At the r2SCAN on r2SCAN+rVV10 geometries level, a surface O atom (bonded to 3 Hf, and to Mo of the adsorbate; 1.1 Å below the adsorbate-free surface's top heavy atom) beside the adsorbed product of the step O-H* + MoOCl4 → O-MoOCl3* + HCl on OH-terminated m-HfO₂(1̄11) (terminal OH: 2.3 nm⁻², bridging OH: 2.3 nm⁻²) (coverage 0.76 per nm²) (remark: the product may have lower forms) shows a ground-state Bader charge of O of -1.36 e and a Bader atomic charge q(O) in the core-hole final state, hole charge counted of -0.84 e.

According to PBEsol (partly with r2SCAN force constants) + T-matrix and Boltzmann transport, interstitial Ti in 3C-SiC (F-43m) (charge +4, no free-carrier scattering) (remark: the same calculation in r2SCAN missed its lab check on dopants that give free carriers; the defect's scattering is probably a little low; may not be converged in the phonon mesh; from a small supercell, whose images affect the defect strongly) has a defect concentration for a 10% reduction in lattice thermal conductivity at 300 K of 4e+18 per cm³ and a defect concentration for a 50% reduction in lattice thermal conductivity at 300 K of 6.5e+19 per cm³.

At the r2SCAN level, Hf-doped wurtzite Zn₀.₆₇Mg₀.₃₃O with Hf on 2.08% of cation sites and charge-compensating vacancies on 2.08% of cation sites (stress-free, one quasi-random Zn30Mg16HfO48 cell) (remark: not checked against measurements) shows a kt^2 of 19.6 %.

According to r2SCAN on r2SCAN+rVV10 geometries, the reaction Si-O + HCl → Si-Cl + H-O of one molecule with one Si-O bond in a-SiO₂ (at one 1.63 Å bond picked for a low transition state, with the attacked Si bonded to 4 O, and the leaving O to 2 Si at an angle of 122° to the bond) (remark: the same calculation in r2SCAN+rVV10 missed its lab check on reaction energies; a learned potential made the glass) has a reaction energy ΔE referenced to the isolated molecule and the bare glass, negative if favorable of 0.63 eV.

At the harmonic transition-state theory on rev-vdW-DF2 level, the reaction Mo(CH3C(CH2)(CH3)N)((CH3)3CN)* → Mo((CH3)3CN)* + CH3C(CH2)(CH3)N* on Si-terminated tetragonal MoSi2(112) (remark: this method missed its lab check on barriers; the surface itself rearranges; a much lower path may exist; no saddle, and the path may rise further) shows a log10 of the reverse rate coefficient in s⁻¹ per surface site at 300 °C, for unit coverages of the reacting species of 2.7.

At the transition-state theory on ωB97M-V//PBE0-D3(BJ) level, the gas-phase reaction BH2(NHtBu) → BH + tBuNH2 (remark: not checked against measurements; the saddle lies below the separated products; the program warned about an electronic state) shows a lg(k∞/s⁻¹) at T = 200 °C of -37.1, a lg(k∞/s⁻¹) at T = 300 °C of -27.5 and a lg(k∞/s⁻¹) at T = 400 °C of -20.8.

According to r2SCAN+rVV10, RuCp2 adsorbed on Si(100)-(2×1), with one OH and one H on each dimer, and every OH on the same side of the row (coverage 0.85 per nm², intact) has a surface distortion energy of 0.20 eV, a molecular deformation energy on adsorption of 0.04 eV, an adsorbate-surface interaction energy relative to the deformed fragments of -1.08 eV and a nonlocal dispersion component of E_ads of -0.44 eV.

At the HSE06 on r2SCAN geometries level, a metal with a share of the trapped electrons at an O vacancy (charge 0) in amorphous In-Zn-O with In:Zn = 2:1 (remark: such values missed their lab check, which had only other elements; a learned potential made the glass; some sites may ionize in a larger cell) shows an average magnitude of C_Q = e²qQ/h for ¹¹⁵In over 7 sites where the species is In of 207 MHz, a ¹¹⁵In C_Q magnitude (min. of 7 In sites) of 143 MHz, an unsigned quadrupolar coupling C_Q of the ¹¹⁵In nucleus, greatest value among 7 sites where the species is In of 258 MHz and a 1σ spread in the magnitude of C_Q(¹¹⁵In) across 7 In sites of 45 MHz.

At the HSE06 on r2SCAN geometries level, an O atom (bonded to 3 Ga; 2.47 Å from the defect) at an O vacancy (charge 0; the missing O was bonded to 1 In, 1 Ga and 1 Zn; nearest metals Ga at 1.5 Å, Zn at 1.7 Å, In at 2.1 Å, Ga at 2.8 Å and Ga at 3.3 Å) in amorphous InGaZnO4 of low density (5.53 g/cm³) (remark: such values missed their lab check; a learned potential made the glass) shows a ¹⁷O quadrupolar coupling constant C_Q of 5.59 MHz.

According to HSE06 ΔSCF, a Si atom (bonded to 3 O at 1.65 to 1.67 Å and 1 Si at 2.63 Å; 1.4 Å from the defect's centre; 1.8 Å into the amorphous SiO2 from the interface) at an O vacancy (charge 0; 2.7 Å into the amorphous SiO2 from the interface) in a stack of SiO2 on Si3N4 (remark: atoms' shifts narrowly missed their lab check; one small model of the interface; the frozen core made Si's shifts 12% too large in test molecules; includes this model's interface dipole) has an EB − ⟨EB⟩ for Si 2p (average taken inside the amorphous Si₃N₄ without the defect) of 1.18 eV.

At the r2SCAN level, vacancy-mediated Ru diffusion in TiC (Fm3̄m) (on Ti's site, paired with a vacancy of Ti, rich limits set by the pure elements or spontaneous vacancies, ignoring other compounds) (remark: this method missed its lab check; an upper bound; a lower path may be missing; diffusion in real samples may be far faster) shows a diffusion activation energy at the equilibrium vacancy concentration under Ti-rich conditions of 9.62 eV and a diffusion activation energy at the equilibrium vacancy concentration under C-rich conditions of 8.82 eV.

According to RPBE on rescaled r2SCAN geometries, an added hydrogen atom in amorphous Ti₄₂Si₈N₅₀ (mean over cells, without zero-point energy) (remark: not checked against measurements; the glass itself settled at a site, which makes this unsure; for H in metallic glasses such barriers are mostly above the measured ones; a learned potential made the glass) has a diffusion barrier of 1.69 eV.

At the HSE06 on r2SCAN geometries level, a Ga atom (bonded to 5 O; 3.00 Å from the defect) at interstitial H (charge -1; as H on metal; nearest metals Ga at 1.5 Å, Ga at 2.3 Å, Ga at 3.0 Å, Ga at 3.4 Å and Ga at 3.5 Å) in amorphous Ga₂O₃ (remark: such values missed their lab check; a learned potential made the glass; usually not the lowest form at this charge; includes a lasting rearrangement of the glass) shows a ⁷¹Ga C_Q of 5.8 MHz.

At the HSE06 + Boltzmann transport with a constant mean free path level, Lu₂Cu₂In (P4/mbm) (r2SCAN structure) (remark: the same calculation in r2SCAN missed its lab check; so anisotropic that a polycrystal's value can lie far from the mean) shows an apparent carrier density 1/(e·abs(⟨RH⟩)) at 295 K of 4.61 ×10²² cm⁻³ and a μH(295 K) per nm of mean free path of 1.09 cm2/V·s.

At the HSE06 level, interstitial H in the Si₃N₄/Si(001) interface region (4.3 Å into the amorphous Si3N4 from interface 2, bonded to 1 N at charge +1, bonded to 1 Si at charge -1) (remark: one site in one model; this method missed its lab check) shows an isotropic part of the 1H hyperfine tensor at the atom with the largest spin, charge state 0 of 731.0 MHz.

According to LAK on r2SCAN geometries, an O atom (bonded to 3 Ga; 1.94 Å from the defect) at interstitial H (charge -1; as a hydroxyl; nearest metals Ga at 2.3 Å, Zn at 2.5 Å, Ga at 2.8 Å, Zn at 2.8 Å and Ga at 2.9 Å) in amorphous InGaZnO_x (In/Ga/Zn molar ratio 1/3/2) (remark: such values missed their lab check; a learned potential made the glass; metals trap two of the electrons, and in HSE06 such forms are almost never as stable as charge +1; the sign means little, as η is near 1) has a ¹⁷O quadrupolar coupling constant C_Q of 3.94 MHz.